Compound & Case & Theory & Remark & Result \\
\hline
non-crystalline In–Ga–Zn oxide with [In]:[Ga]:[Zn] = 5:1:6 & O atom (bonded to 2 In and 2 Zn; 3.02 Å from the defect) at interstitial H (charge -1; as H on metal; nearest metals Zn at 1.7 Å, In at 1.9 Å, Zn at 2.2 Å, Zn at 3.3 Å and Zn at 3.3 Å) & HSE06 on r2SCAN geometries & such values missed their lab check; a learned potential made the glass; usually not the lowest form at this charge & nuclear quadrupole coupling constant C_Q of ¹⁷O -1.85 MHz \\
In-Ga-O in the amorphous phase (In:Ga at. ratio 1:5) & O atom (bonded to 1 In and 2 Ga; 3.39 Å from the defect) at an O vacancy holding one H (charge +1; as H on metal; the missing O was bonded to 4 Ga; nearest metals Ga at 1.9 Å, Ga at 2.1 Å, Ga at 2.5 Å, Ga at 2.7 Å and Ga at 3.0 Å) & r2SCAN & such values missed their lab check; a learned potential made the glass; the structure isn't a minimum in HSE06; includes a lasting rearrangement of the glass & nuclear quadrupole coupling constant C_Q of ¹⁷O 5.55 MHz; EFG asymmetry parameter η 0.34 \\
non-crystalline In–Ga–Zn oxide with [In]:[Ga]:[Zn] = 2:3:1 & O atom (bonded to 2 In, 1 Ga and 1 Zn at 1.89 to 2.27 Å), defect-free, quenched sample 6 & LAK on r2SCAN geometries & such values missed their lab check; a learned potential made the glass & nuclear quadrupole coupling constant C_Q of ¹⁷O -3.00 MHz \\
non-crystalline In–Ga–Zn oxide with [In]:[Ga]:[Zn] = 2:1:3 & O atom (bonded to 2 In and 2 Ga; 3.26 Å from the defect) at an O vacancy holding one H (charge -1; as H on metal; the missing O was bonded to 1 In and 3 Zn; nearest metals Zn at 2.0 Å, Zn at 2.2 Å, In at 2.2 Å, Zn at 2.4 Å and Zn at 3.2 Å) & r2SCAN & such values missed their lab check; a learned potential made the glass; it may ionize in a larger cell; metals trap two of the electrons, and in HSE06 such forms are almost never as stable as charge +1 & nuclear quadrupole coupling constant C_Q of ¹⁷O 3.07 MHz; EFG asymmetry parameter η 0.42 \\
non-crystalline In–Ga–Zn oxide with [In]:[Ga]:[Zn] = 1:2:1 & O atom (bonded to 3 Ga; 2.45 Å from the defect) at an O vacancy (charge +2; the missing O was bonded to 1 In and 3 Ga; nearest metals In at 2.0 Å, Ga at 2.3 Å, Ga at 2.3 Å, Ga at 2.6 Å and Ga at 3.4 Å) & LAK on r2SCAN geometries & such values missed their lab check; a learned potential made the glass; includes a lasting rearrangement of the glass & nuclear quadrupole coupling constant C_Q of ¹⁷O 5.44 MHz \\
amorphous In-Ga-Zn oxide (In:Ga:Zn = 1:4:1) & O atom (bonded to 1 In and 2 Ga at 1.85 to 2.14 Å), defect-free, quenched sample 6 & r2SCAN with semicore states & such values missed their lab check; a learned potential made the glass & nuclear quadrupole coupling constant C_Q of ¹⁷O 5.15 MHz \\
In-Ga-O in the amorphous phase (In:Ga at. ratio 1:2) & O atom (bonded to 3 Ga; 3.14 Å from the defect) at an O vacancy (charge +2; the missing O was bonded to 3 Ga; nearest metals Ga at 2.2 Å, Ga at 2.6 Å, Ga at 2.6 Å, Ga at 3.1 Å and Ga at 3.2 Å) & r2SCAN & such values missed their lab check; a learned potential made the glass; includes a lasting rearrangement of the glass & nuclear quadrupole coupling constant C_Q of ¹⁷O 5.33 MHz; EFG asymmetry parameter η 0.32 \\
In-Ga-O in the amorphous phase (In:Ga at. ratio 1:1) & O atom (bonded to 2 In and 1 Ga; 2.61 Å from the defect) at interstitial H (charge +1; as a hydroxyl; nearest metals Ga at 2.4 Å, In at 2.6 Å, In at 2.6 Å, In at 2.7 Å and In at 2.9 Å) & HSE06 on r2SCAN geometries & such values missed their lab check; a learned potential made the glass & nuclear quadrupole coupling constant C_Q of ¹⁷O 5.26 MHz \\
In-Zn-O in the amorphous phase (In:Zn at. ratio 2:1) & O atom (bonded to 4 In; 3.10 Å from the defect) at an O vacancy holding one H (charge +1; as H on metal; the missing O was bonded to 4 In; nearest metals In at 1.9 Å, In at 2.1 Å, In at 2.4 Å, In at 2.6 Å and In at 3.3 Å) & HSE06 on r2SCAN geometries & such values missed their lab check; a learned potential made the glass & nuclear quadrupole coupling constant C_Q of ¹⁷O 2.30 MHz \\
In-Zn-O in the amorphous phase (In:Zn at. ratio 5:1) & O atom (bonded to 4 In; 2.93 Å from the defect) at interstitial H (charge -1; as H on metal; nearest metals Zn at 1.8 Å, In at 2.0 Å, In at 3.3 Å, In at 3.3 Å and In at 3.4 Å) & r2SCAN & such values missed their lab check; a learned potential made the glass; usually not the lowest form at this charge & nuclear quadrupole coupling constant C_Q of ¹⁷O -3.20 MHz; EFG asymmetry parameter η 0.52 \\
In-Ga-O in the amorphous phase (In:Ga at. ratio 2:1) & O atom (bonded to 2 In and 1 Ga at 1.85 to 2.16 Å), defect-free, quenched sample 6 & LAK on r2SCAN geometries & such values missed their lab check; a learned potential made the glass & nuclear quadrupole coupling constant C_Q of ¹⁷O 4.31 MHz \\
In-Ga-O in the amorphous phase (In:Ga at. ratio 3:1) & O atom (of a hydroxyl; neighbours In at 2.18 Å (which has 6 O), In at 2.20 Å (6 O), In at 2.24 Å (6 O); H at 1.022 Å; 1.02 Å from the defect) at interstitial H (charge +1; as a hydroxyl; nearest metals In at 2.4 Å, In at 2.4 Å, In at 2.8 Å, In at 2.9 Å and In at 2.9 Å) & HSE06 on r2SCAN geometries & such values missed their lab check; a learned potential made the glass; the sign means little, as η is near 1 & nuclear quadrupole coupling constant C_Q of ¹⁷O -3.56 MHz; EFG asymmetry parameter η 0.93 \\